DFT results

GaN₇Sc₆ (space group R3̄, #148) was studied in EV93, where its hole mass (harmonic mean over directions) equals 0.406 m_e. Within r2SCAN, Cs₃LiRb₂Sb₂ (space group R3̄m, #166) is found to have a hole mass (harmonic mean over directions) of 1.455 m_e. Ag₄KRb₃Se₄ (space group I4mm, #107) was studied in PBEsol, where its hole mass (harmonic mean over directions) equals 0.728 m_e, its shear modulus (Hill average) equals 12.78 GPa, its Young's modulus (Hill average) equals 33.07 GPa, its highest zone-centre vibration of the computed cell equals 144.7 cm⁻¹, its energy of mixing from KAgSe and RbAgSe in the P4/nmm structure equals 1.316 meV/atom and its Poisson's ratio (Hill average) equals 0.294. Cd₂MgS₃ (space group P3m1, #156) was studied in PBEsol, where its hole mass (harmonic mean over directions) equals 0.395 m_e. Within EV93, NaHSe (space group C2) (remark: doubtful) is found to have a hole mass (harmonic mean over directions) of 1.594 m_e. CaCd₂Te₅Zn₂ (space group Imm2, #44) was studied in LDA, where its hole mass (harmonic mean over directions) equals 0.581 m_e. Within PBEsol+U, CdZn5S3Se3 (space group P3m1) is found to have a hole mass (harmonic mean over directions) of 0.368 m_e. MgO₃Pd (space group P6₃22, #182) was studied in r2SCAN+D3(BJ), where its hole mass (harmonic mean over directions) equals 3.167 m_e. Within rVV10, HfS₄Se₂Sn₂ (space group P3̄m1, #164) is found to have a hole mass (harmonic mean over directions) of 0.421 m_e, a shear modulus (Hill average) of 20.70 GPa, a Young's modulus (Hill average) of 52.14 GPa, an elastic constant C11 of 115.5 GPa and an elastic constant C12 of 29.26 GPa. Within PBEsol, AuCs₂I (space group Cmcm, #63) is found to have a hole mass (harmonic mean over directions) of 0.523 m_e, a shear modulus (Hill average) of 5.36 GPa, a Young's modulus (Hill average) of 13.49 GPa, a Poisson's ratio (Hill average) of 0.258 and a longitudinal speed of sound in a polycrystal of 1.774 km/s. HfS₆Si₂ (space group P3̄1m, #162) was studied in rev-vdW-DF2, where its hole mass (harmonic mean over directions) equals 0.752 m_e, its shear modulus (Hill average) equals 20.51 GPa, its Young's modulus (Hill average) equals 52.67 GPa, its highest zone-centre vibration of the computed cell equals 466.5 cm⁻¹, its energy of mixing from SiS2 and HfS2 in the P-3m1 structure equals 95.76 meV/atom and its Poisson's ratio (Hill average) equals 0.284. Within rVV10, CaZnAsCl (space group R-3m) is found to have a hole mass (harmonic mean over directions) of 0.284 m_e, a shear modulus (Hill average) of 20.66 GPa, a Young's modulus (Hill average) of 51.98 GPa, an elastic constant C11 of 88.72 GPa and an elastic constant C12 of 29.35 GPa. Na3TaS4 (space group I-42m) was studied in HISS (remark: doubtful), where its hole mass (harmonic mean over directions) equals 3.182 m_e. InMg₄NbO₈ (space group F4̄3m, #216) was studied in LAK, where its hole mass (harmonic mean over directions) equals 1.083 m_e. Within vdW-DF3-opt2, MgSnGe2O6 (space group R3) is found to have a hole mass (harmonic mean over directions) of 0.675 m_e. CdZnI3Br (space group P1) was studied in r2SCAN+D3(BJ) (remark: doubtful), where its hole mass (harmonic mean over directions) equals 0.899 m_e.